Simulation summary

crystal, symmetry, functional, result, expt.
Au2Ga9Y3, "Immm, orthorhombic", r2SCAN, crystallographic density Dx 8.11 g/cm³; formation energy with respect to competing phases 19 meV atom⁻¹; cohesive energy 3.78 eV/atom; density of states at the Fermi energy 0.28 per eV per atom, -
Mg3Rh2Sb4, "P1, triclinic", r²SCAN+rVV10, crystallographic density Dx 6.15 g/cm³; formation energy with respect to competing phases 119 meV atom⁻¹; cohesive energy 3.56 eV/atom; density of states at the Fermi energy 0.33 per eV per atom, -
Cu7O3, Cmce, r2SCAN, crystallographic density Dx 6.60 g/cm³; formation energy with respect to competing phases 51 meV atom⁻¹; cohesive energy 3.99 eV/atom, -
GaHf2O4, Pc, r2SCAN, crystallographic density Dx 9.19 g/cm³; formation energy with respect to competing phases 78 meV atom⁻¹; cohesive energy 7.03 eV/atom; density of states at the Fermi energy 0.05 per eV per atom, -
AlB2-type B2Nb, -, r2SCAN, crystallographic density Dx 6.87 g/cm³; formation energy with respect to competing phases 2 meV atom⁻¹; cohesive energy 7.03 eV/atom; density of states at the Fermi energy 0.33 per eV per atom, "density 6.97 g/cm³ (hexagonal), cohesive energy 7.05 eV per atom (hexagonal, atomization energy from thermochemical data at 298 K)"
GaO3V, "R-3, rhombohedral", r²SCAN+U, crystallographic density Dx 5.64 g/cm³; formation energy with respect to competing phases 32 meV atom⁻¹, -
N3VW, "Pmc21, orthorhombic", r2SCAN, crystallographic density Dx 9.49 g/cm³; formation energy with respect to competing phases 75 meV atom⁻¹; cohesive energy 6.15 eV/atom; density of states at the Fermi energy 0.02 per eV per atom, -
CY, "C2/m, monoclinic", r²SCAN+rVV10, crystallographic density Dx 5.03 g/cm³; formation energy with respect to competing phases 31 meV atom⁻¹; cohesive energy 6.47 eV/atom; density of states at the Fermi energy 0.29 per eV per atom, -
Fe2SiTi, "Pnma, orthorhombic", r2SCAN, crystallographic density Dx 5.90 g/cm³; formation energy with respect to competing phases 229 meV atom⁻¹; cohesive energy 4.97 eV/atom; density of states at the Fermi energy 0.58 per eV per atom, -
S4SnTl4, "P2/m, monoclinic", r²SCAN+rVV10, crystallographic density Dx 7.04 g/cm³; formation energy with respect to competing phases 79 meV atom⁻¹; cohesive energy 3.23 eV/atom, S4SnTl4 (monoclinic): density 6.89 g/cm³
AuCrF3, "P4mm, tetragonal", r²SCAN+U, crystallographic density Dx 6.91 g/cm³; formation energy with respect to competing phases 72 meV atom⁻¹; density of states at the Fermi energy 0.06 per eV per atom, -
Cs2F6InSc, "Fm-3m, cubic", r2SCAN, crystallographic density Dx 4.43 g/cm³; formation energy with respect to competing phases 49 meV atom⁻¹; cohesive energy 4.60 eV/atom, -
rock-salt SbSc, -, r2SCAN, crystallographic density Dx 5.44 g/cm³; formation energy with respect to competing phases -209 meV atom⁻¹; cohesive energy 4.41 eV/atom; density of states at the Fermi energy 0.14 per eV per atom, cohesive energy 774 kJ/mol (heats of formation)
Al5N4, P63mc, r2SCAN, crystallographic density Dx 3.13 g/cm³; formation energy with respect to competing phases 146 meV atom⁻¹; cohesive energy 5.43 eV/atom; density of states at the Fermi energy 0.05 per eV per atom, -
BiSi3Sn3, "P3, trigonal", r2SCAN, crystallographic density Dx 5.24 g/cm³; formation energy with respect to competing phases 70 meV atom⁻¹; cohesive energy 3.65 eV/atom; density of states at the Fermi energy 0.03 per eV per atom, -
Gd2MgO4, "P21/m, monoclinic", r2SCAN, crystallographic density Dx 7.13 g/cm³; formation energy with respect to competing phases 71 meV atom⁻¹; cohesive energy 6.45 eV/atom, -
BiMoO4, "P21/c, monoclinic", r²SCAN+rVV10, crystallographic density Dx 7.60 g/cm³; formation energy with respect to competing phases 49 meV atom⁻¹; cohesive energy 5.17 eV/atom, -
Cd3SnP2S2, P-4m2, r²SCAN+rVV10, crystallographic density Dx 4.81 g/cm³; formation energy with respect to competing phases 16 meV atom⁻¹; cohesive energy 3.05 eV/atom, -
O3SiZn, "I-4m2, tetragonal", r2SCAN, crystallographic density Dx 3.18 g/cm³; formation energy with respect to competing phases 122 meV atom⁻¹; cohesive energy 5.30 eV/atom, O3SiZn (amorphous): density 3.86 g/cm³ (glass)
Ge2MnPd, "P-3m1, trigonal", r2SCAN, crystallographic density Dx 7.58 g/cm³; formation energy with respect to competing phases 94 meV atom⁻¹; cohesive energy 3.98 eV/atom; density of states at the Fermi energy 0.27 per eV per atom, -
B2O6SiV, "R-3, rhombohedral", r²SCAN+U, crystallographic density Dx 3.86 g/cm³; formation energy with respect to competing phases 50 meV atom⁻¹, -
Sn2MoO7, P21/c, r²SCAN+rVV10, crystallographic density Dx 6.05 g/cm³; formation energy with respect to competing phases 42 meV atom⁻¹; cohesive energy 5.26 eV/atom; density of states at the Fermi energy 0.08 per eV per atom, -
BaCu4N2, "R-3m, rhombohedral", r2SCAN, crystallographic density Dx 6.13 g/cm³; formation energy with respect to competing phases 160 meV atom⁻¹; cohesive energy 4.02 eV/atom, -
ordered Sc0.75Al0.25N, "R-3m, rhombohedral", r2SCAN, crystallographic density Dx 4.27 g/cm³; formation energy with respect to competing phases 110 meV atom⁻¹; cohesive energy 6.29 eV/atom, -
Ca3Pb2Sn4, "Cmmm, orthorhombic", r²SCAN+rVV10, crystallographic density Dx 6.78 g/cm³; cohesive energy 3.46 eV/atom; density of states at the Fermi energy 0.376 per eV per atom, -
Pt2Te3, P-3m1, r²SCAN+rVV10, crystallographic density Dx 9.06 g/cm³; cohesive energy 4.18 eV/atom; density of states at the Fermi energy 0.46 per eV per atom, -
Fe3MnO10P2, "P-1, triclinic", r²SCAN+U, crystallographic density Dx 4.06 g/cm³, -
Mg2Fe2O5, P-3m1, r2SCAN, crystallographic density Dx 4.06 g/cm³; formation energy with respect to competing phases 90 meV atom⁻¹; cohesive energy 5.18 eV/atom, -
Fe3Rh4, "C2/m, monoclinic", r2SCAN, crystallographic density Dx 10.17 g/cm³; formation energy with respect to competing phases 104 meV atom⁻¹; cohesive energy 5.21 eV/atom; density of states at the Fermi energy 0.55 per eV per atom, -
LuO4SrY, "P-6, hexagonal", r2SCAN, crystallographic density Dx 6.84 g/cm³; cohesive energy 6.67 eV/atom, -
Ti2GeO5, Pnma, r²SCAN+U, crystallographic density Dx 4.47 g/cm³; formation energy with respect to competing phases 132 meV atom⁻¹, -
AlGe3N5, "C2/m, monoclinic", r2SCAN, crystallographic density Dx 4.51 g/cm³; formation energy with respect to competing phases 69 meV atom⁻¹; cohesive energy 4.77 eV/atom, -